Calculated properties

| Formula | Symmetry | System | Theory | Remark | Result |
|---|---|---|---|---|---|
| one Sc atom on a free-standing trigonal-prismatic (1H) TaS2 monolayer lacking one S atom in the upper face and the S atom directly beneath it | - | - | r2SCAN+rVV10 on rev-vdW-DF2 geometries | this method missed its lab check; noisy, as this method makes the sheet falsely magnetic | −ΔE_ads at the most stable site, relative to the free atom 6.06 eV; transition-state energy for penetration relative to the free atom -3.20 eV; most favorable site energy, adatom on the perfect sheet as reference 0.20 eV; energy difference between the penetration transition state and an adatom on the pristine sheet, positive if the transition state is higher 3.07 eV |
| amorphous Ga-Zn-O with Ga:Zn = 5:1 | - | O atom (bonded to 3 Ga at 1.82 to 2.04 Å), melt-quench model no. 2, without defects | LAK on r2SCAN geometries | such values missed their lab check; a learned potential made the glass | oxygen-17 quadrupolar coupling C_Q 3.44 MHz |
| alpha-quartz SiO2 | P3221 | C on Si's site next to a vacancy of O, charge +1, spin 1/2, about C1 symmetry, nucleus: O with 2 Si at 1.61 to 1.62 Å, 1.62 Å from the atom with the most spin | hybrid DFT (HSE06) | this charge is never the stable one | ¹⁷O Fermi contact term -49.5 MHz; ¹⁷O anisotropic hfi parameter (A∥ − a)/2 -12.9 MHz; ¹⁷O C_Q -5.20 MHz; η 0.39; N↑ − N↓ in the atom's Voronoi cell 0.077 electrons; N_s↑ − N_s↓ in the atom's PAW sphere 0.006 electrons |
| bare bixbyite In2O3(111) | - | C atom (in C5H7O2; bonded to H and 2 C) of reacted acetylacetone (enol) (split into C5H7O2 (on In) and H (on O)), coverage 0.56 per nm² | HSE06 ΔSCF on r2SCAN+rVV10 geometries | not checked against measurements; other products may be lower | C 1s core-level shift (CLS) referenced to the C with H and 2 C as bonded neighbors in an isolated Hacac molecule -0.59 eV |
| diamond-cubic Ge | Fd-3m | N on Ge's site, at the measured lattice, charge 0, spin 1/2, about C3v symmetry, nucleus: Ge with 4 Ge at 2.45 to 2.48 Å, 4.21 Å from the atom with the most spin, mean of 6 alike | r2SCAN on HSE06 geometries | probably depends on the cell's size; sensitive to the k-mesh; rough, as it's sensitive to the k-mesh; the isotropic part lacks core polarization | isotropic ⁷³Ge hyperfine constant -14.3 MHz; ⁷³Ge axial hyperfine parameter b (defined by A∥ = a + 2b) -0.63 MHz |
| reaction Ru(cymene)(chd)* → Ru(cyclo[CH2CHCHCHCHCH])(cymene)* + H* on Ru(0001) precovered with 10.1 H per nm² | - | 1.59 nm² cell, chd: 1,3-cyclohexadiene, cymene: p-cymene | RPBE//rev-vdW-DF2 | the search may have missed a lower arrangement of the layer; the reactant is unbound in this method, so this means little | activation energy from the adsorbed reactant 0.00 eV |
| amorphous Si3N4 with 4.3 NH2 and 4.3 NH per nm² | - | reaction N-H* + Ru(EtCp)2 → N-Ru(EtCp)* + EtCpH (Ru(EtCp)2 = bis(ethylcyclopentadienyl)ruthenium) at a full inhibitor layer of methanesulfonic acid (bound by MeSO3H + NH2* → CH3SO3* + NH3; 3.4 per nm²), 1.16 nm² cell | ωB97M-V//r2SCAN+rVV10 | not checked against measurements; a higher saddle may lie on the way; its edge-sharing tetrahedra may be unusually reactive; one patch of a glass that a learned potential made; the slab has a lower form | E_TS − E(separated reactants) 3.77 eV; energy barrier with respect to the adsorbed state 4.66 eV; transition-state energy difference between the inhibited and uninhibited surfaces (inhibited − uninhibited, each at its best site) 1.78 eV |
| reaction Al(N(CH3)2)Cl2* → AlCl2* + N(CH3)2* on Al-terminated θ-CuAl2(001) | - | - | optB88-vdW//rev-vdW-DF2 | the same calculation in rev-vdW-DF2 missed its lab check | activation energy from the adsorbed reactant 0.98 eV; saddle-point energy with respect to the gaseous reactant -1.39 eV |
| surface-bound SiBr3I on silicon-terminated C54-TiSi2(111) | - | - | r2SCAN+rVV10//rev-vdW-DF2 | the same calculation in rev-vdW-DF2 missed its lab check on binding energies | harmonic Gibbs free energy of adsorption at 10 Pa and 200 °C 0.82 eV; harmonic Gibbs free energy of adsorption at 10 Pa and 300 °C 1.08 eV; harmonic Gibbs free energy of adsorption at 10 Pa and 400 °C 1.34 eV |
| the gas-phase dissociative ionization e⁻ + BMe3(NMe3) → BMe2(NMe3)⁺ + CH3 + 2 e⁻ | - | - | r2SCAN-D4//ωB97X-D3(BJ) | not checked against measurements | thermochemical reaction threshold ΔE(0 K) 8.00 eV |
| clean CoSi2(111) surface with Si–Co–Si trilayer termination | - | reacted CF3COOH (split into OH (on Co and Si) and C2F3O (on Co and Si)), adsorption density 0.91 nm⁻² | r2SCAN on r2SCAN+rVV10 geometries | other products may be lower | Φ_(surface+adsorbate) 5.21 eV |
| aqueous [TaO(OH)5]²⁻ | - | octahedral, singlet | ωB97M-V/SMD//B3LYP-D4 with no outer waters | - | q_IAO(Ta) 1.86 e; IAO atomic charge of the oxido ligand -0.94 e; mean IAO fragment charge per hydroxido ligand -0.59 e; most positive H atomic charge (IAO) 0.380 e |
| BHOH/Mo(321) | - | - | r2SCAN+rVV10//rev-vdW-DF2 | the same calculation in rev-vdW-DF2 missed its lab check | ΔE_form with BH3, H2O and H2 gases as the energy reference -3.53 eV |
| orthorhombic Hf0.5Zr0.5O2(100)/amorphous SiO2 stack | - | O atom (bonded to 1 Si at 1.68 Å, 1 Zr at 2.06 Å and 1 Hf at 2.26 Å; 2.1 Å from the defect's centre; 0.1 Å into the amorphous SiO2 from the interface) at an O vacancy (charge -1; spin moment 1 μB; 0.3 Å into the orthorhombic Hf0.5Zr0.5O2 from the interface) in a stack | hybrid DFT (HSE06) | one small model of the interface; the alloy is an ordered stand-in | IAO-derived net atomic charge q(O) in the ground state -0.83 e |
| amorphous In-Ga-Zn oxide (In:Ga:Zn = 3:2:1) | - | O atom (bonded to 2 In and 1 Ga; 3.81 Å from the defect) at interstitial H (charge +1; as a hydroxyl; nearest metals Ga at 2.4 Å, Ga at 2.7 Å, In at 2.8 Å, Ga at 3.1 Å and Ga at 3.4 Å) | DFT (r2SCAN) | such values missed their lab check; a learned potential made the glass | oxygen-17 quadrupolar coupling C_Q 5.34 MHz; quadrupole asymmetry parameter η 0.48 |
| dissociation of adsorbed SiCl(CH3)3 into adsorbed Si(CH3)3 and Cl on W(110) | - | - | rev-vdW-DF2 | not checked against measurements | energy change of the surface reaction, each species adsorbed on its own -1.52 eV |
| otherwise H-covered Si(001)-2×1 with rebonded SB steps | - | reaction Si2H6(g) → SiH3* + SiH3* (dissociative adsorption) at two neighbouring rebonded atoms at a step's foot (bare Si and bare Si), 4.73 nm² cell | HSE06-D3(BJ)//r2SCAN+rVV10 | r2SCAN+rVV10 missed its lab check on barriers | activation energy with respect to the adsorbed reactant 0.24 eV; saddle-point energy relative to the separated reactants -0.35 eV; reverse activation barrier E_a(rev) 2.60 eV; max(E_j − E_i) over all states i and later states j of the reaction path 0.24 eV |
| cubic indium(III) phosphide (InP) | F-43m | under uniaxial strain perpendicular to (110), in-plane lattice parameters fixed | DFT (r2SCAN) | - | small-strain constrained modulus 121 GPa |
| gaseous In(PH3)⁻ | - | anion of: (phosphine)indium | ωB97M-V//ωB97X-D3(BJ) | - | ground-state spin multiplicity (2S + 1) 3 |
| Mo on Hf's site in a stack of monoclinic HfO2(010) between Mo(110) electrodes with 5.6 more O per nm² | - | 7-fold O-coordinated site in m-HfO2, 3.2 Å from the electrode's outermost plane at interface 1, 9.4×10¹³ cm⁻² | DFT (r2SCAN) | one site in one model; only its sign was checked against measurements | electron Schottky barrier shift (positive if the effective work function rises) 0.03 eV |
| brookite TiO2 with 1 Al for Ti and 1 V for Ti in 8 formula units | - | lowest-energy configuration found, zero stress | DFT (LDA) | the same calculation in r2SCAN+rVV10 missed its lab check; these methods wrongly put other TiO2 phases below rutile; the brookite cell's phonons weren't tested | energy relative to rutile -22.5 meV per formula unit |
| alpha-aluminum oxide | - | zirconium dopant on an aluminum site, charge state +1 | DFT (r2SCAN) | such values missed their lab check | initial-state O 1s core-level binding-energy shift relative to the perfect crystal, averaged over 3 atoms 2.0 Å from the defect center 0.91 eV; initial-state O 1s core-level binding-energy shift relative to the perfect crystal, averaged over 3 atoms 2.1 Å from the defect center 0.66 eV; initial-state O 1s core-level binding-energy shift relative to the perfect crystal, averaged over 3 atoms 3.2 Å from the defect center 0.49 eV |
| the aqueous equilibrium [Bi(H2O)8]³⁺ + C2H4NO2⁻ ⇌ [Bi(C2H5NO2)(OH)(H2O)3]²⁺ + 4 H2O | - | ligand, in any protonation state: glycinate | ωB97M-V/SMD//B3LYP-D4 with 12 explicit outer waters | this method missed its lab check; the method's mean absolute error on like measurements is 1.8 log units | log10 of the complex formation constant at 25 °C 9.2; standard Gibbs free energy of reaction at 25 °C -52.5 kJ mol⁻¹ |
| Cl-atom loss on electron ionization of gaseous GeCl3Br (products: GeCl2Br⁺ + Cl + 2 e⁻) | - | - | PBE0-D3(BJ)//ωB97X-D3(BJ) | not checked against measurements | thermochemical reaction threshold ΔE(0 K) 12.05 eV |